When AuGa2AlAs4 (I-42m, no. 121) is calculated with HSE06, the computed band gap is 0.00 eV.